Calculated properties

PET-OMAD-S (machine-learned potential) gives Sn6Te4S5 (P1, no. 1) (remark: doubtful: it includes the strain energy of another functional's geometry) a mixing energy relative to Sn2Te3 and Sn2S3 in the R-3m structure of 26.29 meV atom⁻¹.